Calculated properties

SCAN+rVV10 predicts that TiMoPtCu [Pmmm, #47] has a formation energy from the elements of -0.4 eV per atom. PBEsol+D3 predicts that BaSr2Sb2 [P-3m1] has a formation energy from the elements of -1.1 eV per atom. DFT (r2SCAN) predicts that HfTeF2 [R3m, #160] has a formation energy from the elements of -2.6 eV per atom. PET-MAD-S 1.6 (machine-learned potential) gives CaCu2SiSe2Te2 [C2] a formation energy from the elements of -0.6 eV per atom. PET-OMAD-S (machine-learned potential) predicts that La2Ga2AlAs5 [I-4m2] has a formation energy from the elements of -0.5 eV per atom. MACE-MPA-0 (machine-learned potential) predicts that CsAuMnTe2 [Cmme] (remark: not the ground state) has a formation energy from the elements of -0.5 eV per atom. MACE-MPA-0 (machine-learned potential) gives BaK2HfSe3S [P1, #1] a formation energy from the elements of -1.5 eV per atom. optB86b-vdW gives MgCd2Sn2Se5 [R3m] (remark: doubtful: it includes the strain energy of another functional's geometry) a formation energy from the elements of -0.6 eV per atom. optB88-vdW gives Ta2MoLi [P4/mmm] a formation energy from the elements of 0.2 eV per atom. hybrid DFT (HSE06) gives Sr3CaBr8 [I4/mmm] a formation energy from the elements of -2.3 eV per atom. SevenNet-0 (machine-learned potential) gives Ca2InIO6 [R3] a formation energy from the elements of -1.6 eV per atom. PET-OMAD-S (machine-learned potential) predicts that PbGaAlS4 [P4/nbm] has a formation energy from the elements of -0.8 eV per atom. BEEF-vdW gives Ti2SeO [P-62m] a formation energy from the elements of -1.3 eV per atom. DFT (r2SCAN) gives Pt2CuAl [Fm-3m, #225] a formation energy from the elements of -0.7 eV per atom. MACE-MPA-0 (machine-learned potential) gives BaSrPt2As2 [P-3m1, #164] a formation energy from the elements of -1.0 eV per atom. GAM predicts that zinc tantalate [Imm2, #44] has a formation energy from the elements of -2.1 eV per atom.